Simulation summary

[LDA (VWN)] tetragonal Ti₂NbMo₅ (space group No. 139) (remark: doubtful: it includes the strain energy of another functional's geometry): excess enthalpy over a mechanical mixture of Im3̄m Ti₃Mo₅ and Im3̄m Nb₃Mo₅ = -4.884 meV/atom
[HSEsol] MgZnO2 (space group I41/amd), (001) surface, 4.3 Å film: electron affinity = 2.81 eV
[r²SCAN+SOC] Ba4As (space group R-3m), La substituting for Ba (12-fold site), 1 in 28: DOS within ~0.4 eV of EF = 1.168 states/eV per atom
[DFT-PBEsol] monoclinic YRh₂Pt (space group No. 12), Co_{Pt} (site 1 of 2), 1/9 substitution: DOS within ~0.4 eV of EF = 0.778 states/eV per atom, spin polarization P close to the Fermi level = -5.44 %, net μ_spin per cell = 0.461 μ_B, maximum site-projected spin moment = 0.582 μ_B
[rVV10] trigonal Sn₅S₄Se₆ (space group No. 156), V_{S} (q = 0) (site 4 of 4), relative to the pure elements, supercell of 45 atoms (remark: doubtful: it relaxed to a cell whose proportions differ from the given one's by over 8%): formation enthalpy = 1.08 eV
[r²SCAN+rVV10] rhombohedral Pb₃CdS₂Se₂ (space group No. 166): atomic volume = 25.8 Å³ per atom
[hybrid DFT (HSE06)] U2W (space group I4/mmm), (100) surface, 6.8 Å film (remark: doubtful: it includes the strain energy of another functional's geometry): surface energy σ = 2.23 J m⁻²
[hybrid DFT (HSE06)] In5N2As3 (space group Cm), C substituting for N, 1 in 6: DOS within ~0.4 eV of EF = 0.128 states/eV per atom
[TM] SrMg6In6 (space group C2/m), neutral Mg vacancy (site 3 of 3), 26-atom cell: DOS within ~0.4 eV of EF = 0.433 states/eV per atom
[HISS] trigonal K₂Pb₂Ge₂O₇ (space group No. 147), (101̄0)-oriented surface, 15.0-Å-thick slab: computed direct band gap = 4.300 eV
[DFT (LDA)] monoclinic Mg₂Y₆C (space group No. 12), (001)-oriented surface, 22.7-Å-thick slab: computed band gap Eg = 0.00 eV
[DFT (r2SCAN)] orthorhombic Mo₃NiB₃ (space group No. 63), Cl_{B} (next to 2 B), 1/18 substitution: DOS within ~0.4 eV of EF = 0.429 states/eV per atom
[hybrid DFT (HSE06)] Pb₃Sn₂Se₅, film with its surfaces parallel to the (010) planes, around 9 Å thick, {100} surface in the parent cubic setting, substitutional Mg on the outermost Sn sites: computed band gap Eg = 0.90 eV
[DFT-PBEsol] tetragonal Mg₄Rh₃Cu (space group No. 139), (100)-oriented surface, 6.6-Å-thick slab: E_vac − EF = 4.35 eV
[BEEF-vdW] Ba2Zn2GeSn (space group P-6m2), Ga substituting for Sn, 1 in 4 (remark: doubtful: the average over energy may be far from the value at the Fermi level itself, and can even change the other way): DOS within ~0.4 eV of EF = 0.442 states/eV per atom
[DFT-PBEsol] monoclinic In₃Ga₃P₄Sb₂ (space group No. 8): excess enthalpy over a mechanical mixture of Cm Ga₃P₂Sb and Cm In₃P₂Sb = 6.580 meV/atom